Simulation summary

crystal; case; functional; remark; result
splitting of a C6 chain into 2 CCC units (all species adsorbed) on the silicon-terminated (110) face of Mo3Si; chain-C6: a chain of bare carbon atoms; harmonic transition-state theory on optB88-vdW//rev-vdW-DF2; "the same calculation in rev-vdW-DF2 missed its lab check on barriers; a much lower path may exist"; "log10 of the forward rate constant in s⁻¹ (200 °C) -7.8; log10 of the forward rate constant in s⁻¹ (300 °C) -3.9; log10 of the forward rate constant in s⁻¹ (400 °C) -1.2; log10 of the backward rate constant in s⁻¹ (300 °C, per site at unit coverages) 0.8"
amorphous phase of In-Ga-Zn-O with 2:1:3 cation stoichiometry; "Zn atom (neighbours O at 1.98, 2.01, 2.03 and 2.03 Å; nearest metal Zn at 2.90 Å; 1.84 Å from the defect) at an O vacancy (charge +2; the missing O was bonded to 1 In, 1 Ga and 2 Zn; nearest metals Zn at 1.8 Å, In at 2.1 Å, Zn at 2.5 Å, Ga at 2.7 Å and Zn at 3.1 Å)"; HSE06 on r2SCAN geometries; "such values missed their lab check; a learned potential made the glass; includes a lasting rearrangement of the glass"; "quadrupole coupling C_Q of ⁶⁷Zn 17.6 MHz; field-gradient asymmetry η 0.62"